Relaxed structures from a DFT study of a free-standing (110) film of 6 cation layers cut from rutile (P42/mnm) TiO2; 2×1 cell, bare, doped with 1 Be for Ti and 1 O vacancy per 38 Å² cell

They can include metastable forms, forms that only their symmetry keeps from distorting, and reference structures, such as a clean host or a free molecule. Many lattices were held, and may come from another functional. Learned potentials proposed many of the starting structures, and made any amorphous part.

A film (1 Be, 47 O and 23 Ti atoms), relaxed in r2SCAN+rVV10:
71
Lattice="5.9013 0 0 0 6.4826 0 0 0 32.9" pbc="T T F"
O 2.927 3.218 6.981
O 5.878 3.218 6.981
Ti 1.451 3.215 8.04
Ti 4.402 3.215 8.04
O 1.453 1.196 8.147
O 4.403 1.196 8.146
O 1.453 5.237 8.152
O 4.403 5.237 8.152
Ti 2.928 6.458 8.491
Ti 5.879 6.458 8.491
O 2.928 3.219 9.529
O 5.879 3.219 9.53
O 2.929 6.468 10.281
O 5.88 6.468 10.281
Ti 2.929 3.232 11.347
Ti 5.879 3.232 11.35
O 1.454 1.943 11.53
O 4.404 1.943 11.53
O 1.454 4.513 11.525
O 4.404 4.513 11.525
Ti 1.454 6.476 11.686
Ti 4.406 6.476 11.686
O 2.929 6.47 12.837
O 5.88 6.471 12.836
O 2.928 3.229 13.524
O 5.879 3.228 13.526
Ti 1.453 3.231 14.703
Ti 4.397 3.231 14.705
O 1.454 1.25 14.824
O 4.403 1.25 14.823
O 1.454 5.21 14.814
O 4.404 5.21 14.813
Ti 2.926 6.469 14.955
Ti 5.877 6.471 14.965
O 2.929 3.236 16.074
O 5.878 3.238 16.067
O 2.93 6.453 16.829
O 5.877 6.459 16.828
Ti 5.879 3.224 17.931
O 1.447 1.951 18.044
O 4.407 1.951 18.046
Ti 2.929 3.221 17.964
O 1.452 4.494 18.087
O 4.401 4.494 18.089
Ti 1.462 6.467 18.175
Ti 4.398 6.468 18.182
O 2.926 0.027 19.372
O 5.881 6.469 19.379
O 2.92 3.159 20.039
O 5.873 3.154 20.022
Ti 1.435 3.178 21.207
Ti 4.436 3.174 21.249
O 1.487 5.17 21.294
O 4.367 5.168 21.27
O 1.422 1.217 21.448
O 4.431 1.222 21.41
Ti 5.88 6.417 21.438
Ti 2.936 6.413 21.509
O 5.865 3.329 22.543
O 2.912 3.219 22.577
O 5.833 6.072 23.322
O 3.003 6.378 23.386
Be 5.869 4.344 23.74
Ti 2.729 3.445 24.364
O 1.303 4.5 24.598
O 4.486 4.238 24.671
Ti 1.467 0.098 24.835
Ti 4.326 6.097 24.837
O 2.097 1.878 24.868
O 5.774 0.291 25.724
O 2.886 6.11 25.919

A film (1 Be, 47 O and 23 Ti atoms), relaxed in r2SCAN+rVV10:
71
Lattice="5.9013 0 0 0 6.4826 0 0 0 32.9" pbc="T T F"
O 0.016 3.215 7.008
O 2.967 3.215 7.008
Ti 1.491 3.212 8.066
Ti 4.442 3.212 8.066
O 1.492 1.193 8.181
O 4.443 1.193 8.18
O 1.493 5.233 8.188
O 4.443 5.233 8.188
Ti 0.018 6.455 8.527
Ti 2.969 6.455 8.527
O 0.018 3.214 9.557
O 2.968 3.214 9.556
O 0.02 6.465 10.316
O 2.971 6.465 10.316
Ti 0.019 3.228 11.375
Ti 2.97 3.228 11.373
O 1.496 1.939 11.561
O 4.446 1.939 11.561
O 1.495 4.508 11.554
O 4.445 4.508 11.554
Ti 1.497 6.472 11.722
Ti 4.448 6.472 11.723
O 0.021 6.465 12.871
O 2.971 6.464 12.871
O 0.021 3.228 13.557
O 2.971 3.228 13.555
Ti 1.496 3.228 14.73
Ti 4.441 3.228 14.731
O 1.498 1.249 14.852
O 4.447 1.249 14.851
O 1.498 5.206 14.855
O 4.449 5.206 14.854
Ti 0.021 6.469 15.003
Ti 2.972 6.469 15.003
O 0.022 3.226 16.1
O 2.974 3.229 16.105
O 0.025 6.472 16.864
O 2.978 6.47 16.865
Ti 0.023 3.23 17.958
Ti 2.975 3.232 17.982
O 1.502 1.961 18.103
O 4.451 1.961 18.104
O 1.498 4.5 18.103
O 4.454 4.5 18.105
Ti 1.507 6.473 18.221
Ti 4.456 6.473 18.227
O 0.031 6.475 19.409
O 2.977 6.473 19.41
O 0.023 3.219 20.068
O 2.971 3.236 20.085
Ti 1.488 3.223 21.24
Ti 4.481 3.217 21.27
O 1.513 1.262 21.414
O 4.452 1.265 21.378
O 1.51 5.205 21.398
O 4.457 5.202 21.377
Ti 0.036 0.009 21.53
Ti 2.992 6.452 21.537
O 0.008 3.249 22.603
O 2.961 3.234 22.632
O 0.006 6.443 23.388
O 3.07 6.435 23.412
Be 5.899 3.988 23.93
Ti 2.759 3.494 24.399
O 1.3 4.538 24.569
O 4.546 4.224 24.698
Ti 4.432 6.118 24.842
Ti 1.508 0.152 24.855
O 2.104 1.946 24.941
O 5.853 0.227 25.832
O 2.967 6.109 25.892

A film (1 Be, 47 O and 23 Ti atoms), relaxed in r2SCAN+rVV10:
71
Lattice="5.9013 0 0 0 6.4826 0 0 0 33" pbc="T T F"
O 2.94 3.197 7.019
O 5.89 3.197 7.018
Ti 1.464 3.198 8.077
Ti 4.415 3.198 8.077
O 1.465 1.179 8.202
O 4.416 1.179 8.202
O 1.465 5.217 8.202
O 4.416 5.217 8.201
Ti 2.94 6.44 8.548
Ti 5.89 6.439 8.547
O 2.941 3.197 9.567
O 5.891 3.197 9.567
O 2.94 6.437 10.335
O 5.89 6.437 10.335
Ti 2.94 3.194 11.38
Ti 5.891 3.195 11.381
O 1.466 1.913 11.574
O 4.416 1.913 11.575
O 1.465 4.477 11.574
O 4.415 4.477 11.575
Ti 1.462 6.435 11.747
Ti 4.418 6.435 11.748
O 2.939 6.433 12.892
O 5.891 6.436 12.891
O 2.937 3.195 13.577
O 5.891 3.197 13.576
Ti 1.464 3.194 14.74
Ti 4.414 3.193 14.738
O 1.465 1.219 14.879
O 4.411 1.219 14.873
O 1.461 5.169 14.886
O 4.417 5.169 14.881
Ti 2.938 6.436 15.03
Ti 5.888 6.437 15.069
O 2.94 3.2 16.13
O 5.884 3.179 16.124
O 2.944 6.441 16.885
O 5.881 6.45 16.904
Ti 2.932 3.209 17.973
Ti 5.886 3.185 17.965
O 1.439 4.462 18.123
O 1.471 1.936 18.158
O 4.397 1.938 18.17
O 4.427 4.459 18.159
Ti 1.475 6.431 18.297
Ti 4.377 6.438 18.283
O 2.93 6.401 19.391
O 5.897 6.466 19.513
O 0.007 3.159 20.134
O 2.876 3.302 20.126
Ti 1.458 2.872 21.243
Ti 4.389 3.441 21.241
O 4.523 5.193 21.411
O 1.535 1.09 21.45
Ti 5.592 0.189 21.57
O 4.238 1.377 21.566
Be 2.926 0.677 22.114
O 0.062 3.28 22.62
O 2.834 3.356 22.619
O 0.012 0.001 23.339
O 2.905 0.041 23.469
Ti 2.913 3.344 24.433
Ti 5.88 3.257 24.428
O 4.385 2.076 24.71
O 1.457 2.075 24.762
O 1.435 4.499 24.825
O 4.407 4.504 24.761
Ti 1.463 0.039 24.876
Ti 4.354 0.041 24.883
O 5.861 0.09 25.905
O 2.923 0.038 25.982

A film (1 Be, 47 O and 23 Ti atoms), relaxed in r2SCAN+rVV10:
71
Lattice="5.9013 0 0 0 6.4826 0 0 0 32.9" pbc="T T F"
O 2.945 3.206 6.994
O 5.893 3.204 6.995
Ti 1.469 3.201 8.051
Ti 4.419 3.202 8.052
O 1.466 1.183 8.179
O 4.422 1.183 8.184
O 1.471 5.218 8.192
O 4.417 5.218 8.196
Ti 2.944 6.448 8.547
Ti 5.895 6.441 8.526
O 2.94 3.181 9.543
O 5.897 3.206 9.549
O 5.9 6.45 10.314
O 2.94 6.459 10.328
Ti 2.945 3.192 11.35
Ti 5.892 3.211 11.357
O 4.4 4.485 11.541
O 1.456 1.927 11.588
O 4.431 1.926 11.576
O 1.486 4.483 11.569
Ti 1.443 6.44 11.743
Ti 4.441 6.437 11.75
O 5.892 6.402 12.83
O 2.955 6.47 12.943
O 2.967 3.165 13.565
O 5.846 3.316 13.561
Ti 4.419 2.888 14.704
Ti 1.449 3.436 14.692
O 4.494 1.075 14.87
O 1.612 5.213 14.859
Ti 2.66 0.192 14.956
O 1.31 1.358 14.958
Be 5.888 0.694 15.499
O 3.029 3.259 16.049
O 5.82 3.301 16.051
O 2.975 0.013 16.793
O 5.881 0.027 16.858
Ti 2.95 3.237 17.919
Ti 5.892 3.3 17.944
O 1.467 2.009 18.03
O 4.429 2.008 18.077
O 1.479 4.525 18.05
O 4.416 4.526 18.104
Ti 1.453 0.013 18.207
Ti 4.426 0.013 18.162
O 0.003 0.016 19.38
O 2.937 0.038 19.362
O 0.002 3.261 20.046
O 2.941 3.252 20.048
Ti 1.473 3.244 21.207
Ti 4.42 3.245 21.194
O 1.467 1.305 21.365
O 4.424 1.305 21.358
O 1.473 5.215 21.365
O 4.42 5.215 21.357
Ti 2.946 0.01 21.533
Ti 5.897 0.007 21.542
O 2.95 3.261 22.601
O 5.893 3.263 22.601
O 2.948 0.026 23.356
O 5.896 0.022 23.361
Ti 2.947 3.268 24.392
Ti 5.897 3.269 24.391
O 1.471 2.047 24.732
O 4.422 2.048 24.735
O 1.472 4.489 24.73
O 4.421 4.489 24.732
Ti 1.472 0.029 24.846
Ti 4.422 0.029 24.847
O 2.947 0.026 25.906
O 5.898 0.027 25.906
